Computed values

Sb–Se–S glass (43 at.% Sb, 13 at.% Se and 44 at.% S) by r2SCAN+rVV10 (remark: a learned potential made the glass) → mass density 4.435 g/cm^3, modulus of elasticity in tension 19.5 GPa, average coordination number 2.53, average bond length 2.553 Å, formation energy per atom -0.191 eV/atom
Hf-Al-La-Zr-O-N glass (cation ratio Hf:Al:La:Zr = 46:26:15:13, N/(N+O) = 0.34) by r2SCAN+rVV10 (remark: a learned potential made the glass) → mass density 7.171 g/cm^3, modulus of elasticity in tension 135 GPa, average cation coordination 5.57, average bond length 2.141 Å, formation energy per atom -2.88 eV/atom
amorphous Ag12Te71S17 by r2SCAN+rVV10 (remark: a learned potential made the glass) → mass density 5.798 g/cm^3, modulus of elasticity in tension 24.6 GPa, average coordination number 2.87, average bond length 2.771 Å, formation energy per atom 0.0977 eV/atom
Hf-Al-Si-O-N glass (cation ratio Hf:Al:Si = 47:43:10, N/(N+O) = 0.5) by r2SCAN+rVV10 (remark: a learned potential made the glass) → mass density 6.814 g/cm^3, modulus of elasticity in tension 165 GPa, average cation coordination 4.92, average bond length 1.991 Å, formation energy per atom -2.42 eV/atom